Computed values

1. HfTe₂ in P3̄m1, #164: rev-vdW-DF2 bulk elastic modulus 28 GPa